the reaction Ir(CH2CHCHCH2)(Cp)* → Ir(cyclo[CCHCHCHCH])(CH2CHCHCH2)* + H* on Ir(100) / r²SCAN+rVV10//rev-vdW-DF2 (remark: this method puts whole depositions too far uphill; an adsorbate's ring lies on the surface, and has nearly left its metal) / reaction energy E_rxn, non-interacting separate adsorbates -4.60 eV
hydroxylated wz-ZnO(0001) (5.6 μ-OH nm⁻²), C atom (in C2H5; bonded to 2 H and C, and to Zn of the surface) of reacted ZnEt2 (split into C2H5Zn (on O) and C2H5 (on Zn)), coverage = 0.92/nm2 / r²SCAN+rVV10 (remark: the slab has an unscreened polarization field; other products may be lower) / bond length d(C-H) 1.10 Å / d(C–C) 1.53 Å / bond length between adsorbate C and surface Zn 2.00 Å / Δz above the uppermost heavy atom of the adsorbate-free surface 0.9 Å
the reaction Al(CH3CH(CH2)CH3)3* → Al(CH3CH(CH2)CH3)2* + CH3CH(CH2)CH3* on Al-terminated θ-CuAl2(001) precovered with 1.6 Me-amd per nm², 1.83 nm² cell, Me-amd: N,N'-dimethylacetamidinate / harmonic transition-state theory on RPBE//rev-vdW-DF2 (remark: may be too fast, as any rise to the separated fragments isn't counted; the reactant is unbound in this method, so this means little) / lg(k_fwd/s⁻¹) at 200 °C 8.2 / lg(k_fwd/s⁻¹) at 300 °C 8.9 / lg(k_fwd/s⁻¹) at 400 °C 9.4
baddeleyite (zirconia), vacancy–Al complex (V_O–Al_Zr), charge +2, spin 1/2, on the O site with 3 Zr at a mean 2.09 Å, about C1 symmetry, nucleus: Zr with 7 O at 2.04 to 2.28 Å, 4.73 Å from the atom with the most spin / HSE06 (remark: the isotropic part lacks core polarization) / b(⁹¹Zr) (axial hf coupling, A∥ = a + 2b) -1.12 MHz
MgF2 surface with (110) orientation, ligand transfer F* + SiHCl(CH3)2 → Cl* + SiHF(CH3)2, which hands Cl to a top Mg atom (originally bonded to 5 F), surface unit cell of 1.58 nm² / RPBE//r²SCAN+rVV10 (remark: not checked against measurements) / relative energy of the most stable bound configuration found, referenced to the separated reactants -0.18 eV
amorphous In-Ga oxide (In:Ga = 1:5), O atom (bonded to 3 Ga; to 2 Ga without the defect; 3.54 Å from the defect) at interstitial H (charge -1; as a hydroxyl; nearest metals Ga at 2.5 Å, Ga at 2.6 Å, Ga at 2.8 Å, Ga at 3.0 Å and Ga at 3.2 Å) / HSE06 on r²SCAN geometries (remark: such values missed their lab check; a learned potential made the glass; metals trap two of the electrons, and in HSE06 such forms are almost never as stable as charge +1; includes a lasting rearrangement of the glass) / ¹⁷O QCC (C_Q) 3.29 MHz
α-cristobalite SiO2(101) with 4.9 Q³ silanols/nm², O atom (in C10H10O3Y; bonded to O and C; one of 2 alike) of the adsorbed product of the step O-Y(C5H5)2* + O3 → O-Y(C5H5)(C5H5O3)* (earlier: YCp3 binds at O-H and loses Cp as CpH), coverage = 0.61/nm2 / r²SCAN ΔSCF on r²SCAN+rVV10 geometries (remark: its lab check passed, but had no case like this; the product may have lower forms) / O 1s CLS in the initial-state approximation, relative to the substrate peak 1.46 eV
CH3C(CH)O adsorbed on Co/Si-terminated CoSi2(110) / rev-vdW-DF2 / nearest surface Si distance from adsorbate C 1.87 Å / nearest surface Co distance from adsorbate C 2.06 Å / nearest surface Si distance from adsorbate O 1.73 Å / maximum C–H bond distance in the adsorbate 1.10 Å / longest C–C bond in the adsorbed species 1.50 Å / d(C–O) in the adsorbate 1.39 Å